DFT results

r2SCAN with half a core hole gives an O atom (neighbours Ga at 1.84 Å (which has 4 O), Zn at 1.91 Å (3 O), Zn at 1.99 Å (4 O); 3.03 Å from the defect) at an O vacancy (charge +2; the missing O was bonded to 1 Ga and 3 Zn; nearest metals Zn at 2.3 Å, Zn at 2.4 Å, Zn at 2.5 Å, Ga at 3.1 Å and Zn at 3.4 Å) in amorphous oxide of Ga and Zn in the atomic ratio 1:5 (1 eV broadening applied, energy calibrant: measured ZnO peak) (remark: such values missed their lab check; a learned potential made the glass; includes a lasting rearrangement of the glass) a photon energy at which the O K-edge absorption cross section first reaches 0.25 Mb of 531.96 eV, a centroid energy of the O K-edge absorption spectrum between 528 and 548 eV of 538.79 eV, a location of the 1st of 2 maxima in the O K-edge absorption cross-section of 536.9 eV and an O K-edge XAS peak position (peak 2 of 2) of 543.5 eV.
r2SCAN with a full core hole predicts that the O atom (of those within 4 Å) whose 1s level changes most at an O vacancy (charge 0) in amorphous In-Ga oxide (In:Ga = 1:1) (remark: such values missed their lab check; a learned potential made the glass; some sites may ionize in a larger cell; some sites aren't minima in HSE06; some sites include a lasting rearrangement of the glass) has a ⟨E_onset⟩ of the O K edge (mean of 32 sites, σ_abs = 0.25 Mb, broadening 1 eV, aligned to exp. ZnO peak) of 531.70 eV, a lowest O K-edge XAS onset energy among 32 sites (at a cross section of 0.25 Mb, broadened by 1 eV, aligned to the experimental ZnO peak) of 530.48 eV, a 32-site maximum of the O K-shell photoabsorption threshold Eth (0.25 Mb crossing, 1 eV smearing, calibrated to the experimental ZnO peak position) of 533.12 eV, a SD (1σ) of the O K-edge XANES onset energy over 32 sites of 0.61 eV, a site-averaged O K-edge XANES onset energy (5 sites with 3 Ga nearest neighbors, 0.25 Mb cross-section criterion, 1 eV broadening, energy scale aligned with the measured ZnO peak) of 532.74 eV and a photon energy at which the O K-edge cross-section first reaches 0.25 Mb, averaged over the 11 sites bonded to 2 In and 1 Ga (1 eV broadening, calibrated to the measured ZnO peak) of 531.27 eV.
r2SCAN with half a core hole predicts that an O atom (of a hydroxyl; neighbours Ga at 1.84 Å (which has 5 O), Zn at 1.93 Å (4 O); H at 0.993 Å; 0.99 Å from the defect) at interstitial H (charge +1; as a hydroxyl; nearest metals Zn at 2.5 Å, Ga at 2.5 Å, Ga at 2.6 Å, Zn at 2.6 Å and Ga at 2.7 Å) in a-InGaZnO (In:Ga:Zn = 1:4:1) (1 eV broadening applied, energy calibrant: measured ZnO peak) (remark: such values missed their lab check; a learned potential made the glass) has a photon energy at which the O K-edge absorption cross section first reaches 0.25 Mb of 534.06 eV, a centroid energy of the O K-edge absorption spectrum between 528 and 548 eV of 540.79 eV and a position of the only O K-edge absorption peak of 542.2 eV.
LAK with a full core hole on r2SCAN geometries predicts that an O atom (neighbours Ga at 1.81 Å (which has 4 O), Zn at 2.01 Å (4 O), In at 2.08 Å (5 O)) in low-density a-InGaZnO4 model with ρ = 5.24 g·cm⁻³ (quenched sample no. 8, free of defects, convolved with a 1 eV broadening function, energies calibrated on the observed peak of ZnO) (remark: such values missed their lab check; a learned potential made the glass) has a photon energy at which the O K-edge absorption cross section first reaches 0.25 Mb of 531.65 eV, a centroid energy of the O K-edge absorption spectrum between 528 and 548 eV of 538.50 eV, a location of the 1st of 3 maxima in the O K-edge absorption cross-section of 534.2 eV, an O K-edge XAS peak position (peak 2 of 3) of 538.1 eV and an O K-edge XANES peak position (peak 3 of 3) of 542.4 eV.
LAK with a full core hole on r2SCAN geometries gives an O atom (neighbours Zn at 1.96 Å (which has 4 O), Zn at 1.98 Å (4 O), In at 2.09 Å (5 O), In at 2.28 Å (6 O)) in amorphous oxide of In and Zn in the atomic ratio 1:1 (quenched sample no. 7, free of defects, convolved with a 1 eV broadening function, energies calibrated on the observed peak of ZnO) (remark: such values missed their lab check; a learned potential made the glass) a photon energy at which the O K-edge absorption cross section first reaches 0.25 Mb of 531.87 eV, a centroid energy of the O K-edge absorption spectrum between 528 and 548 eV of 538.40 eV, a location of the 1st of 3 maxima in the O K-edge absorption cross-section of 533.7 eV, an O K-edge XAS peak position (peak 2 of 3) of 537.2 eV and an O K-edge XANES peak position (peak 3 of 3) of 543.3 eV.
LAK with a full core hole on r2SCAN geometries predicts that an O atom (neighbours Ga at 1.88 Å (which has 5 O), Zn at 1.91 Å (4 O), Zn at 1.98 Å (5 O), Zn at 2.34 Å (5 O)) in amorphous oxide of Ga and Zn in the atomic ratio 1:1 (quenched sample no. 4, free of defects, convolved with a 1 eV broadening function, energies calibrated on the observed peak of ZnO) (remark: such values missed their lab check; a learned potential made the glass) has a photon energy at which the O K-edge absorption cross section first reaches 0.25 Mb of 532.23 eV, a centroid energy of the O K-edge absorption spectrum between 528 and 548 eV of 538.73 eV, a location of the 1st of 2 maxima in the O K-edge absorption cross-section of 534.2 eV and an O K-edge XAS peak position (peak 2 of 2) of 537.7 eV.
LAK with a full core hole on r2SCAN geometries predicts that an O atom (neighbours Zn at 1.99 Å (which has 5 O), Zn at 2.00 Å (4 O), Zn at 2.01 Å (4 O), Zn at 2.03 Å (4 O)) in amorphous oxide of In and Zn in the atomic ratio 1:5 (quenched sample no. 3, free of defects, convolved with a 1 eV broadening function, energies calibrated on the observed peak of ZnO) (remark: such values missed their lab check; a learned potential made the glass) has a photon energy at which the O K-edge absorption cross section first reaches 0.25 Mb of 532.01 eV, a centroid energy of the O K-edge absorption spectrum between 528 and 548 eV of 538.31 eV, a location of the 1st of 3 maxima in the O K-edge absorption cross-section of 536.2 eV, an O K-edge XAS peak position (peak 2 of 3) of 542.8 eV and an O K-edge XANES peak position (peak 3 of 3) of 544.8 eV.
r2SCAN with a full core hole gives an O atom (neighbours Zn at 1.98 Å (which has 4 O), Zn at 2.00 Å (5 O), Zn at 2.08 Å (4 O), In at 2.18 Å (5 O); 2.71 Å from the defect) at an O vacancy (charge +2; the missing O was bonded to 2 In and 1 Zn; nearest metals Zn at 2.3 Å, In at 2.3 Å, In at 2.8 Å, In at 3.1 Å and In at 3.2 Å) in a-InGaZnO (In:Ga:Zn = 2:1:3) (1 eV broadening applied, energy calibrant: measured ZnO peak) (remark: such values missed their lab check; a learned potential made the glass) a photon energy at which the O K-edge absorption cross section first reaches 0.25 Mb of 531.49 eV, a centroid energy of the O K-edge absorption spectrum between 528 and 548 eV of 538.50 eV, a location of the 1st of 3 maxima in the O K-edge absorption cross-section of 534.3 eV, an O K-edge XAS peak position (peak 2 of 3) of 540.2 eV and an O K-edge XANES peak position (peak 3 of 3) of 544.6 eV.
LAK with a full core hole on r2SCAN geometries predicts that an O atom (neighbours Ga at 1.85 Å (which has 4 O), In at 2.21 Å (6 O), In at 2.21 Å (6 O), Ga at 2.22 Å (5 O)) in a-InGaZnO (In:Ga:Zn = 3:2:1) (quenched sample no. 4, free of defects, convolved with a 1 eV broadening function, energies calibrated on the observed peak of ZnO) (remark: such values missed their lab check; a learned potential made the glass) has a photon energy at which the O K-edge absorption cross section first reaches 0.25 Mb of 531.86 eV, a centroid energy of the O K-edge absorption spectrum between 528 and 548 eV of 538.63 eV, a location of the 1st of 3 maxima in the O K-edge absorption cross-section of 534.4 eV, an O K-edge XAS peak position (peak 2 of 3) of 537.9 eV and an O K-edge XANES peak position (peak 3 of 3) of 543.4 eV.
LAK with a full core hole on r2SCAN geometries gives the mean spectrum of 8 random O atoms in amorphous Ga-Zn oxide (Ga:Zn = 2:1) (defect-free, quenched sample 7, 1 eV broadening, energy scale calibrated to ZnO's measured peak) (remark: such values missed their lab check; a learned potential made the glass) a photon energy at which the O K-edge absorption cross section first reaches 0.25 Mb of 532.65 eV, a centroid energy of the O K-edge absorption spectrum between 528 and 548 eV of 538.81 eV and a position of the only O K-edge absorption peak of 534.9 eV.
r2SCAN with a full core hole predicts that an O atom (neighbours Ga at 1.82 Å (which has 4 O), Ga at 1.86 Å (3 O), Zn at 1.95 Å (3 O); 2.93 Å from the defect) at an O vacancy (charge 0; the missing O was bonded to 3 Ga; nearest metals Ga at 1.4 Å, Ga at 1.6 Å, Ga at 2.6 Å, Ga at 3.3 Å and Ga at 3.3 Å) in amorphous oxide of Ga and Zn in the atomic ratio 5:1 (1 eV broadening applied, energy calibrant: measured ZnO peak) (remark: such values missed their lab check; a learned potential made the glass; includes a lasting rearrangement of the glass) has a photon energy at which the O K-edge absorption cross section first reaches 0.25 Mb of 532.71 eV, a centroid energy of the O K-edge absorption spectrum between 528 and 548 eV of 538.81 eV, a location of the 1st of 3 maxima in the O K-edge absorption cross-section of 534.4 eV, an O K-edge XAS peak position (peak 2 of 3) of 537.1 eV and an O K-edge XANES peak position (peak 3 of 3) of 541.6 eV.
r2SCAN with half a core hole gives an O atom (neighbours Ga at 1.94 Å (which has 5 O), Ga at 2.09 Å (5 O), In at 2.17 Å (6 O), In at 2.22 Å (5 O)) in amorphous oxide of In and Ga in the atomic ratio 2:1 (quenched sample no. 1, free of defects, convolved with a 1 eV broadening function, energies calibrated on the observed peak of ZnO) (remark: such values missed their lab check; a learned potential made the glass) a photon energy at which the O K-edge absorption cross section first reaches 0.25 Mb of 532.49 eV, a centroid energy of the O K-edge absorption spectrum between 528 and 548 eV of 538.99 eV, a location of the 1st of 3 maxima in the O K-edge absorption cross-section of 534.4 eV, an O K-edge XAS peak position (peak 2 of 3) of 538.0 eV and an O K-edge XANES peak position (peak 3 of 3) of 541.0 eV.